Computed values

## FrAg4Br5 (Immm), on the lattice of FrK4Br5
DFT (PBEsol) results
mean distance to the nearest neighbour: 2.733 Å
mean distance from the Ag site to its 6 nearest neighbours: 3.200 Å

## NaLaGeO4 (P4/nmm), on the lattice of NaLaHfO4
r2SCAN meta-GGA results
remark: doubtful: two programs disagree under PBEsol
mean distance to the nearest neighbour: 2.144 Å

## trigonal ordered AlP0.5As0.5 (#156), using the Ga2PAs cell parameters
HSE06 hybrid DFT results
mean distance to the nearest neighbour: 2.399 Å
mean distance from the Al site to its 4 nearest neighbours: 2.414 Å

## Mg2ZnO3 (I4/mmm), +1.6% uniaxial strain along [001], other dimensions held
r2SCAN meta-GGA results
mean distance to the nearest neighbour: 2.114 Å
shortest distance from O to its first shell of neighbours: 2.114 Å
longest distance from O to its first shell of neighbours: 2.166 Å

## SrIr2O6 (P-31m), +1.8% shear strain between [11-20] and [1-100]
DFT (PBEsol) results
mean distance to the nearest neighbour: 2.011 Å
shortest distance from Ir to its first shell of neighbours: 1.946 Å
longest distance from Ir to its first shell of neighbours: 1.953 Å

## rhombohedral CaSb2SnO6 (#146), applied [1-100]–[0001] shear of +2.25%
DFT (PBEsol) results
mean distance to the nearest neighbour: 2.054 Å
shortest distance from O to its first shell of neighbours: 2.019 Å
longest distance from O to its first shell of neighbours: 2.213 Å

## rhombohedral Ca2LaNbO6 (#146), (0001)-plane biaxial strain: +2%, cell clamped out of plane
r2SCAN meta-GGA results
mean distance to the nearest neighbour: 2.120 Å
shortest distance from Nb to its first shell of neighbours: 1.956 Å
longest distance from Nb to its first shell of neighbours: 2.111 Å

## monoclinic Sn2TaSe4Te2 (#12), (001)-plane biaxial strain: +1%, cell clamped out of plane
rVV10 results
mean distance to the nearest neighbour: 2.735 Å
shortest distance from Se to its first shell of neighbours: 2.652 Å
longest distance from Se to its first shell of neighbours: 2.865 Å

## antimonselite (antimony triselenide), (010)-plane biaxial strain: -3%, cell clamped out of plane
HSE06+D3 results
mean distance to the nearest neighbour: 2.635 Å
shortest distance from Se to its first shell of neighbours: 2.591 Å
longest distance from Se to its first shell of neighbours: 2.761 Å

## orthorhombic SrHfO3 (strontium hafnate) (#74), using the SrPtO3 cell parameters
r2SCAN meta-GGA results
mean distance to the nearest neighbour: 2.107 Å
mean distance from the Hf site to its 6 nearest neighbours: 2.030 Å

## hexagonal Ti4ZnC2S (#187), using the V4ZnC2S cell parameters
r2SCAN meta-GGA results
mean distance to the nearest neighbour: 2.177 Å
mean distance from the Ti site to its 3 nearest neighbours: 2.070 Å

## hexagonal TiZnAl (#187), using the TiZnGa cell parameters
r2SCAN meta-GGA results
mean distance to the nearest neighbour: 2.563 Å
mean distance from the Al site to its 3 nearest neighbours: 2.425 Å